Relaxed structures from a DFT study of As on In's site at the In core of the 30° Shockley partial in InP (F-43m)

They can include metastable forms and reference structures, such as a clean host or a free molecule. Learned potentials proposed many of the starting structures, and made any amorphous part.

The defect in the dipole's cell (AsIn287P288), relaxed in r2SCAN:
576
Lattice="22.3452 -20.4671 0.9988 21.172 20.4671 -0.9253 0 0 16.707" pbc="T T T"
P 13.001 9.805 -0.394
In 29.911 10.614 -0.353
P 27.509 9.765 -0.258
In 15.426 10.659 -0.276
P 15.451 13.226 -0.263
P 17.89 6.394 -0.216
P 25.135 6.365 -0.183
In 20.311 7.228 -0.18
In 27.542 7.207 -0.248
P 20.281 9.784 -0.202
In 22.695 10.626 -0.2
P 22.698 13.183 -0.167
In 25.105 14.03 -0.204
In 17.882 14.055 -0.179
P 22.8 2.963 -0.086
In 17.965 3.841 -0.14
In 25.208 3.807 -0.108
P 17.957 16.613 -0.096
P 25.132 16.586 -0.123
In 20.385 17.473 -0.071
In 15.855 0.444 0.045
P 13.52 -0.483 0.143
P 27.579 -0.488 0.094
P 20.516 -0.437 0.059
In 22.923 0.409 0.054
P 25.533 -3.865 0.225
P 18.279 -3.841 0.212
In 20.686 -2.99 0.183
In 13.544 -3.04 0.293
In 27.95 -3.013 0.268
P 30.52 -7.225 0.411
P 32.946 -3.724 0.402
In 11.173 -6.582 0.476
In 32.933 -6.298 0.507
P 11.224 -4.065 0.49
P 8.737 -7.308 0.611
In 6.35 -3.014 0.732
In 35.388 -2.921 0.843
P 6.402 -0.449 0.869
In 4.071 0.467 0.985
P 42.948 -0.434 1.074
In 40.547 0.426 1.126
P 35.589 -0.386 1.238
P 4.417 3.002 1.237
In 6.867 3.835 1.304
P 6.926 6.391 1.424
In 35.913 3.883 1.493
P 35.962 6.43 1.536
P 9.98 -0.647 1.629
In 9.362 7.212 1.625
In 31.169 7.193 1.635
P 11.893 2.923 1.723
P 33.521 3.08 1.661
P 31.139 9.758 1.697
In 11.791 10.685 1.678
P 14.241 6.392 1.774
P 28.76 6.368 1.829
P 16.646 9.803 1.824
In 26.309 10.617 1.837
In 14.301 3.834 1.855
In 28.823 3.809 1.904
P 21.519 6.375 1.917
In 16.664 7.242 1.859
In 23.933 7.218 1.905
P 23.9 9.775 1.885
In 19.069 10.64 1.882
P 19.086 13.199 1.912
P 26.304 13.174 1.869
In 21.503 14.046 1.928
P 19.176 2.977 1.972
P 26.414 2.965 1.991
In 21.591 3.819 1.993
P 21.566 16.605 2.013
In 23.979 17.467 1.989
P 31.191 -0.456 2.065
In 12.244 0.411 2.145
In 21.944 -16.619 2.232
P 24.103 -0.452 2.17
P 16.937 -0.429 2.197
In 19.338 0.427 2.156
In 26.487 0.414 2.181
P 19.536 -17.483 2.272
P 22.007 -14.062 2.324
In 24.423 -13.212 2.337
In 21.98 -6.398 2.348
P 21.905 -3.845 2.279
In 17.092 -2.984 2.305
In 24.318 -3.001 2.297
In 33.464 0.622 2.327
In 17.193 -13.198 2.38
P 24.441 -10.654 2.373
P 17.193 -10.646 2.416
In 19.601 -9.798 2.371
In 26.862 -9.809 2.425
P 26.845 -7.253 2.399
P 19.569 -7.244 2.36
In 14.743 -6.418 2.441
P 14.7 -3.858 2.408
P 29.211 -3.845 2.387
In 31.629 -2.943 2.436
In 12.368 -9.849 2.544
In 29.266 -6.397 2.48
In 9.962 -3.113 2.472
P 31.726 -10.68 2.574
P 12.351 -7.295 2.597
P 34.154 -7.208 2.617
In 7.534 -6.453 2.707
In 36.588 -6.387 2.827
P 7.561 -3.899 2.768
In 7.834 0.426 2.799
P 36.65 -3.828 2.906
In 39.098 -3.002 3.002
P 2.977 -0.439 3.087
In 0.586 0.436 3.134
P 39.362 -0.452 3.204
In 36.968 0.38 3.302
P 8.142 2.928 3.375
P 37.102 2.961 3.536
In 34.769 7.26 3.643
P 10.585 6.314 3.736
In 10.596 3.73 3.75
In 32.368 3.963 3.775
P 32.345 6.491 3.768
In 12.999 7.224 3.845
P 13.002 9.798 3.786
In 29.936 10.616 3.798
In 27.56 7.225 3.92
P 27.525 9.781 3.913
In 15.427 10.647 3.907
P 15.451 13.21 3.926
P 15.521 2.975 3.982
P 30.026 2.958 3.99
In 17.948 3.825 4.043
P 17.881 6.384 3.962
P 25.15 6.378 3.992
In 20.303 7.226 3.998
P 20.281 9.785 3.972
In 22.698 10.632 3.976
P 22.712 13.192 4.006
In 17.878 14.047 4.004
In 25.124 14.046 3.971
P 25.193 16.609 4.049
P 22.807 2.972 4.093
In 25.213 3.822 4.069
P 17.945 16.606 4.094
In 20.368 17.466 4.111
P 20.555 -0.438 4.242
In 15.653 0.429 4.247
In 30.114 0.381 4.208
P 23.14 -17.474 4.316
In 25.56 -16.611 4.33
P 27.718 -0.452 4.266
In 22.945 0.42 4.252
In 18.321 -16.625 4.366
P 25.633 -14.055 4.429
In 20.798 -13.207 4.417
P 23.199 -7.243 4.443
P 18.305 -3.842 4.389
P 25.55 -3.847 4.402
In 20.707 -2.99 4.364
P 13.215 -0.439 4.372
P 18.389 -14.064 4.453
In 28.057 -13.206 4.503
P 20.809 -10.648 4.457
P 28.091 -10.645 4.525
In 15.995 -9.804 4.516
In 23.224 -9.8 4.458
P 15.967 -7.252 4.515
In 18.369 -6.396 4.451
In 25.62 -6.402 4.476
In 13.47 -2.992 4.474
In 27.97 -2.996 4.451
P 13.598 -10.664 4.607
In 30.518 -9.79 4.642
P 30.528 -7.219 4.587
P 32.98 -3.723 4.577
In 11.111 -6.376 4.658
In 32.947 -6.305 4.681
P 11.055 -3.782 4.682
P 8.736 -7.29 4.778
In 6.438 -3.008 4.898
In 35.453 -2.968 5.013
P 6.749 -0.447 4.989
In 4.307 0.426 5.118
In 33.589 0.628 5.13
P 42.893 -0.441 5.267
In 40.505 0.433 5.329
P 35.856 -0.467 5.449
P 4.458 2.981 5.398
In 6.893 3.82 5.459
In 35.956 3.898 5.64
P 6.938 6.382 5.586
P 35.981 6.445 5.717
P 33.574 3.093 5.828
In 9.367 7.215 5.794
P 11.841 2.889 5.931
In 31.139 7.283 5.877
P 31.129 9.826 5.896
In 11.792 10.688 5.855
In 14.27 3.804 6.045
P 14.226 6.37 5.958
P 28.757 6.383 6.008
In 16.653 7.228 6.038
P 16.642 9.79 6.006
In 26.312 10.613 6.011
P 19.183 2.983 6.146
In 28.814 3.823 6.058
P 21.522 6.382 6.092
In 23.937 7.221 6.079
P 23.901 9.777 6.061
In 19.067 10.631 6.058
P 19.092 13.19 6.086
P 26.299 13.168 6.05
In 21.508 14.043 6.1
In 23.988 17.474 6.146
P 26.417 2.967 6.164
In 21.597 3.827 6.169
P 21.577 16.602 6.177
P 16.954 -0.433 6.296
P 24.158 -0.439 6.35
P 31.49 -0.366 6.278
In 19.345 0.432 6.298
P 19.525 -17.476 6.44
In 21.934 -16.61 6.406
In 26.558 0.415 6.351
P 22.007 -14.053 6.499
In 24.421 -13.194 6.514
P 24.448 -10.637 6.548
P 19.578 -7.233 6.544
In 21.99 -6.389 6.529
P 14.702 -3.858 6.535
P 21.919 -3.834 6.465
In 17.093 -2.986 6.463
In 24.334 -2.99 6.478
In 17.21 -13.186 6.555
P 17.203 -10.633 6.6
In 19.611 -9.788 6.552
In 26.87 -9.79 6.604
P 26.864 -7.23 6.575
In 14.752 -6.413 6.6
P 29.257 -3.808 6.56
In 31.681 -2.897 6.607
In 12.1 0.403 6.566
P 31.728 -10.677 6.749
In 12.372 -9.83 6.686
P 12.356 -7.282 6.689
In 29.289 -6.369 6.655
P 34.156 -7.205 6.8
In 7.532 -6.474 6.89
In 9.925 -3.112 6.911
In 36.593 -6.397 7.018
P 7.53 -3.923 6.988
P 36.654 -3.839 7.114
In 39.094 -2.989 7.19
P 3.029 -0.431 7.172
In 0.64 0.44 7.243
In 7.685 0.445 7.226
P 39.344 -0.437 7.427
In 36.96 0.47 7.544
P 8.095 2.965 7.578
P 9.932 -0.637 7.739
P 37.122 3.021 7.716
In 34.763 7.287 7.812
In 10.563 3.751 7.947
In 32.363 3.901 7.909
P 10.576 6.331 7.915
P 32.358 6.453 7.941
In 12.995 7.233 8.024
P 13 9.807 7.967
In 29.911 10.623 8.002
P 17.889 6.398 8.139
In 27.549 7.212 8.106
P 27.512 9.768 8.096
In 15.43 10.647 8.089
P 15.459 13.211 8.115
In 25.107 14.031 8.149
P 15.55 2.983 8.155
P 30.007 3 8.162
In 17.962 3.846 8.214
In 25.217 3.818 8.248
P 25.141 6.373 8.171
In 20.31 7.234 8.174
P 20.281 9.789 8.151
In 22.697 10.629 8.153
P 22.698 13.186 8.186
In 17.889 14.044 8.177
P 25.132 16.587 8.23
P 22.808 2.971 8.268
P 17.971 16.602 8.259
In 20.397 17.468 8.284
P 20.531 -0.426 8.416
P 27.834 -0.423 8.42
In 15.848 0.448 8.401
In 22.941 0.417 8.417
In 30.244 0.459 8.352
P 23.16 -17.471 8.473
In 18.353 -16.608 8.547
In 25.579 -16.609 8.485
In 20.696 -2.978 8.538
P 13.515 -0.481 8.497
P 25.641 -14.052 8.593
P 18.405 -14.05 8.631
In 20.812 -13.196 8.597
P 20.824 -10.639 8.634
In 23.237 -9.788 8.637
P 23.218 -7.232 8.62
In 18.36 -6.385 8.629
P 18.289 -3.828 8.566
P 25.581 -3.827 8.576
In 13.543 -3.037 8.648
In 28.005 -2.973 8.626
In 28.068 -13.212 8.669
P 28.095 -10.647 8.699
In 15.985 -9.791 8.692
P 15.952 -7.235 8.695
In 25.637 -6.384 8.653
P 13.575 -10.626 8.784
In 30.519 -9.787 8.818
P 30.529 -7.213 8.766
In 11.174 -6.577 8.83
P 11.224 -4.06 8.844
P 32.972 -3.718 8.764
In 32.946 -6.3 8.863
P 8.738 -7.3 8.965
In 6.351 -3.017 9.083
In 35.427 -2.937 9.19
P 6.4 -0.451 9.221
In 4.07 0.469 9.337
P 43.019 -0.444 9.422
In 40.64 0.431 9.46
P 35.697 -0.398 9.587
P 4.417 3.004 9.589
In 6.867 3.838 9.657
In 35.965 3.924 9.82
P 6.928 6.395 9.776
P 35.985 6.464 9.881
P 9.976 -0.645 9.982
P 33.557 3.168 10
In 9.363 7.219 9.979
In 31.151 7.261 10.048
In 11.791 10.702 10.037
P 11.891 2.925 10.078
P 14.241 6.393 10.13
P 31.134 9.81 10.076
In 14.299 3.835 10.21
P 28.763 6.38 10.191
In 16.665 7.24 10.217
P 16.649 9.799 10.188
P 23.901 9.779 10.239
In 19.072 10.639 10.239
In 26.311 10.62 10.191
P 26.304 13.177 10.223
P 19.175 2.981 10.323
P 26.429 2.968 10.34
In 21.59 3.825 10.342
In 28.83 3.82 10.277
P 21.519 6.381 10.269
In 23.933 7.222 10.258
P 19.09 13.198 10.272
In 21.507 14.045 10.285
In 23.981 17.468 10.346
P 21.569 16.604 10.374
P 16.935 -0.425 10.549
P 24.188 -0.433 10.498
P 31.371 -0.38 10.513
In 12.24 0.412 10.5
In 19.335 0.431 10.504
In 26.599 0.415 10.492
P 19.57 -17.477 10.604
In 21.97 -16.609 10.576
P 21.926 -3.829 10.629
In 24.341 -2.985 10.647
In 33.655 0.731 10.627
P 22.021 -14.051 10.675
In 17.219 -13.178 10.728
In 24.436 -13.199 10.689
P 24.453 -10.64 10.727
In 19.616 -9.784 10.723
P 19.583 -7.229 10.712
In 21.995 -6.384 10.7
P 29.25 -3.805 10.748
In 17.094 -2.979 10.658
P 17.207 -10.627 10.767
In 26.874 -9.79 10.779
P 26.865 -7.23 10.754
In 14.747 -6.408 10.797
In 29.287 -6.365 10.836
P 14.702 -3.85 10.762
In 9.961 -3.111 10.827
In 31.675 -2.907 10.806
P 31.728 -10.671 10.928
In 12.373 -9.829 10.908
P 12.354 -7.279 10.955
P 34.153 -7.185 10.987
In 7.535 -6.451 11.064
P 7.56 -3.897 11.123
In 36.59 -6.369 11.192
In 7.83 0.427 11.152
P 36.652 -3.803 11.285
In 39.115 -3.012 11.354
P 2.988 -0.44 11.447
P 39.489 -0.474 11.536
In 0.602 0.44 11.502
In 37.144 0.421 11.564
P 8.139 2.929 11.729
P 37.176 2.984 11.838
In 34.779 7.258 11.993
In 10.594 3.732 12.105
In 32.371 3.951 12.115
P 10.585 6.317 12.089
P 32.358 6.478 12.141
P 13.002 9.804 12.14
In 12.999 7.229 12.199
In 29.928 10.631 12.18
P 15.521 2.975 12.335
P 17.883 6.382 12.317
P 25.146 6.376 12.343
In 27.552 7.228 12.279
P 20.283 9.784 12.328
P 27.521 9.784 12.271
In 22.699 10.632 12.331
In 15.426 10.656 12.265
P 15.45 13.222 12.287
In 25.125 14.047 12.326
P 22.806 2.971 12.436
P 30.034 2.96 12.358
In 17.948 3.824 12.396
In 25.211 3.819 12.415
In 20.304 7.226 12.352
P 22.714 13.192 12.363
In 17.879 14.049 12.363
P 25.193 16.61 12.406
P 17.944 16.607 12.458
In 20.367 17.467 12.469
P 20.566 -0.437 12.575
P 27.774 -0.432 12.612
In 15.652 0.428 12.6
In 22.96 0.418 12.564
P 23.144 -17.469 12.672
In 18.384 -16.603 12.701
In 25.564 -16.608 12.685
P 18.308 -3.841 12.739
In 20.71 -2.989 12.711
P 13.214 -0.438 12.725
In 30.196 0.385 12.688
P 25.638 -14.051 12.783
P 18.41 -14.047 12.803
In 20.816 -13.195 12.77
P 20.818 -10.638 12.81
In 23.233 -9.791 12.811
P 23.207 -7.235 12.796
In 18.371 -6.395 12.803
In 25.628 -6.392 12.831
P 25.562 -3.837 12.753
In 13.47 -2.991 12.829
In 27.983 -2.977 12.815
In 28.061 -13.2 12.856
P 28.096 -10.637 12.878
In 15.998 -9.804 12.868
P 15.969 -7.252 12.867
P 30.533 -7.201 12.945
P 13.6 -10.667 12.962
In 30.522 -9.775 12.996
In 11.111 -6.373 13.018
In 32.944 -6.26 13.049
P 11.055 -3.78 13.038
P 32.947 -3.667 12.979
P 8.733 -7.279 13.143
In 6.438 -3.006 13.254
In 35.405 -2.876 13.349
P 6.748 -0.446 13.347
As 33.778 0.625 13.352
In 4.305 0.427 13.482
P 42.899 -0.44 13.633
P 35.893 -0.306 13.656
In 40.515 0.441 13.704
P 4.455 2.983 13.757
In 6.891 3.821 13.814
P 6.938 6.384 13.94
P 33.685 2.898 14.038
In 36.029 3.864 13.951
P 35.978 6.409 14.061
In 9.367 7.218 14.146
In 11.792 10.698 14.207
P 11.842 2.889 14.284
P 14.227 6.369 14.309
In 31.145 7.248 14.254
P 31.131 9.797 14.258
In 14.272 3.803 14.398
In 28.803 3.822 14.423
P 21.521 6.375 14.445
P 28.748 6.381 14.362
In 16.654 7.228 14.391
In 23.934 7.216 14.432
P 16.644 9.79 14.357
P 23.899 9.773 14.416
In 19.069 10.632 14.414
In 26.307 10.613 14.369
P 19.092 13.191 14.443
P 26.297 13.168 14.406
P 19.183 2.977 14.496
P 26.403 2.962 14.509
In 21.596 3.82 14.517
In 21.508 14.045 14.456
P 21.576 16.604 14.536
In 23.987 17.475 14.503
P 16.958 -0.438 14.644
In 19.352 0.426 14.639
P 24.117 -0.451 14.677
In 26.508 0.405 14.656
P 19.529 -17.47 14.802
In 21.94 -16.611 14.767
P 21.908 -3.843 14.815
In 17.092 -2.991 14.814
In 24.322 -3 14.825
P 31.442 -0.272 14.817
P 22.007 -14.055 14.855
In 17.207 -13.201 14.906
In 24.421 -13.198 14.868
P 24.444 -10.643 14.903
In 19.604 -9.798 14.904
P 19.569 -7.242 14.896
P 26.855 -7.241 14.931
In 21.982 -6.398 14.881
P 14.701 -3.865 14.888
P 29.236 -3.817 14.923
In 12.102 0.403 14.92
P 17.196 -10.648 14.952
In 12.37 -9.845 15.045
In 26.866 -9.797 14.957
P 12.355 -7.295 15.044
In 14.75 -6.421 14.955
In 29.276 -6.371 15.014
In 31.615 -2.78 15.003
P 31.729 -10.673 15.1
P 34.152 -7.192 15.152
In 7.528 -6.467 15.252
P 7.529 -3.918 15.345
In 9.926 -3.111 15.266
In 36.577 -6.348 15.356
P 36.62 -3.775 15.446
In 39.075 -2.977 15.543
P 3.017 -0.429 15.534
In 0.623 0.438 15.619
In 7.688 0.446 15.581
P 39.268 -0.42 15.764
In 36.873 0.492 15.917
P 8.096 2.966 15.931
P 9.935 -0.637 16.093
P 37.107 3.031 16.087
In 32.369 3.642 16.207
P 32.368 6.266 16.249
In 34.735 7.221 16.163
In 10.564 3.751 16.3
P 10.576 6.331 16.267
In 12.996 7.231 16.374
P 29.951 2.922 16.508
P 15.552 2.979 16.507
In 29.942 0.342 16.681
P 23.15 -17.474 16.84
In 25.571 -16.613 16.845
In 18.346 -16.612 16.912
P 25.637 -14.057 16.949
P 18.393 -14.057 16.989
In 20.801 -13.206 16.951
In 28.064 -13.219 17.024
P 20.81 -10.651 16.988
In 15.969 -9.82 17.045
In 23.224 -9.806 16.99
P 15.941 -7.259 17.048
P 23.194 -7.253 16.974
In 18.348 -6.4 16.982
In 25.611 -6.414 17.006
P 13.562 -10.68 17.133
P 28.091 -10.655 17.052
In 30.515 -9.795 17.171
